First-principles data

| crystal | symmetry | case | observed | functional | remark | result |
|---|---|---|---|---|---|---|
| Cd1 Cu2 S3 Se1 Sn1 | Cm | (010) face, top layer CuS, then CuS, from the bulk band edges | - | HSE06 | - | E_vac − E_VBM 6.2 eV |
| Pt3RhSe8 | R-3m | - | - | r2SCAN+rVV10 | - | atomic volume 22 Å³ per atom |
| Cu2 S2 Se2 Si1 Zn1 | C2 | nitrogen incorporated on the selenium sublattice | - | DD-RSH-CAM | further charges may be stable | acceptor ionization energy (0/-1) 1.09 eV; (0/-1) level's depth below the conduction band minimum 1.53 eV |
| SrTiO3 (strontium titanium trioxide) | I4/mcm | silver interstitial migration, tetragonal, singly positive | - | r²SCAN | - | three-dimensional migration energy 1.29 eV |
| AlN (aluminium nitride) | - | oxygen incorporated on the nitrogen sublattice complexed with yttrium incorporated on the aluminum sublattice | - | HSE06 | shallow levels aren't counted | most positive stable charge state 1 e; most negative stable charge state -1 e |
| chalcopyrite cadmium tin diphosphide | - | (110) face, top layer CdSnP2, then CdSnP2, from the bulk band edges | - | HSE06 | - | E_vac − E_VBM 5.5 eV |
| ZnTiF6 (zinc fluorotitanate) | R-3 | niobium incorporated on the titanium sublattice | - | r2SCAN with HSE06 band edges | - | number of unpaired electrons per defect of charge +1 0.00; number of unpaired electrons per defect of charge 0 1 |
| Cu1 Ga1 O3 S1 Sr2 | P4/nmm | hydrogen interstitial defect, in the growth that favours it most | - | r2SCAN with HSE06 band edges | - | formation energy with the Fermi level at midgap 1.81 eV |
| BaP2O6 | P212121 | (001) surface, ending in O over O and P, from the bulk band edges | - | r²SCAN | - | E_vac − E_VBM 7.7 eV |
| Ca6Zn2O | P21/c | (010) surface, ending in Ca over Ca and Zn | - | r²SCAN | - | scalar surface stress ½ Tr f (positive if tensile) 0.6 N/m |
| Ca2CoTeO6 | P21/c | (001) surface, ending in half a plane of Ca2O2 over 2 O | - | r2SCAN+U | - | outward shift δz of outer O atoms with respect to mid-slab 0.06 Å; outward shift δz of outer Ca atoms with respect to mid-slab -0.29 Å |
| As4 Hg1 In4 Se1 | R3m | mercury monovacancy, in the growth that favours it most | - | r2SCAN+rVV10 with HSE06 band edges | - | defect formation energy at the valence band maximum (q = +2) 2.25 eV; defect formation energy at the valence band maximum (q = 0) 2.16 eV; defect formation energy at the valence band maximum (q = -1) 2.19 eV; defect formation energy at the valence band maximum (q = -2) 2.31 eV |
| Si (elemental silicon) | - | boron at a substitutional site | Si (Fd-3m): defect level above the valence band = 0.045 eV (for B, acceptor, -/0); Si (diamond, Fd-3m): defect level above the valence band = 0.045 eV (for B, acceptor) | DD-RSH-CAM | - | acceptor ionization energy (0/-1) 0.05 eV; (0/-1) level's depth below the conduction band minimum 1.03 eV |
| Cr1 In1 S4 Zn1 | Imma | (110) face, top layer half a layer of Zn, then S | - | r²SCAN | - | on-site magnetic moment μ of the outermost Cr atoms 2.70 Bohr magnetons |
| Bi1 Mg1 Sb1 Sr2 | Cmc21 | (130) face, top layer Sr, then Mg | - | r2SCAN+rVV10 | - | γ_surf 0.7 J/m2 |
| sapphire (aluminum(III) oxide) | - | carbon incorporated on the aluminum sublattice complexed with magnesium incorporated on the aluminum sublattice | - | HSE06 | - | association energy (> 0 is attractive) for (C(Al)–Mg(Al))^+3 formed from C(Al)^+2 + Mg(Al)^+1 0.88 eV; association energy (> 0 is attractive) for (C(Al)–Mg(Al))^+2 formed from C(Al)^+2 + Mg(Al)^0 1.08 eV; association energy (> 0 is attractive) for (C(Al)–Mg(Al))^+1 formed from C(Al)^+1 + Mg(Al)^0 1.11 eV; association energy (> 0 is attractive) for (C(Al)–Mg(Al))^0 formed from C(Al)^+1 + Mg(Al)^-1 0.82 eV; association energy (> 0 is attractive) for (C(Al)–Mg(Al))^-1 formed from C(Al)^0 + Mg(Al)^-1 0.36 eV; association energy (> 0 is attractive) for (C(Al)–Mg(Al))^-2 formed from C(Al)^-1 + Mg(Al)^-1 -0.06 eV |
| Fe7 Sn8 | P2/m | (001) face, top layer half a layer of Fe, then Sn | - | r²SCAN | - | γ_surf 1.0 J/m2 |
| beta-Ga2O3 | C2/m | Al on Ga's site next to Cl on O's site | - | HSE06 | - | association energy (> 0 is attractive) for Fermi level at the host's own trapped hole's level -0.05 eV; association energy (> 0 is attractive) for Fermi energy at mid-gap -0.05 eV; association energy (> 0 is attractive) for Fermi energy at the conduction band edge -0.05 eV; association energy (> 0 is attractive) for neutral defects -0.05 eV |
| Al1 Ir1 Th1 | P-62m | neutral aluminum monovacancy, Al-rich | - | r²SCAN | - | defect formation enthalpy ΔHf 2.3 eV |
| CsCl-type AuZn | - | V(Au) migration, path: the easiest | - | r2SCAN on a learned potential's paths | - | migration barrier 0.67 eV |
| Cu1 Ga1 S1 Te1 | Cc | hydrogen interstitial defect | - | r2SCAN with HSE06 band edges | further charges may be stable | (+1/-1) level relative to the valence band maximum 0.87 eV; (+1/-1) level's depth below the conduction band minimum 0.76 eV |
| Y2CoRu3 | R-3m | (0001) surface, ending in half a plane of Co over Y | - | r²SCAN | - | work function φ 2.7 eV |
| epsilon-tungsten hemicarbide | - | (0001) face, top layer C, then 3 W | W2C (phase not stated): work function = 3.8 eV | r²SCAN | - | work function φ 5.8 eV |
| YB6 | Pm-3m | dilute Cr solute | - | r²SCAN | it replaces Y; with a chemical potential of -3.23 eV for the replaced atom | solution energy referenced to the solute's elemental chemical potential 0.56 eV |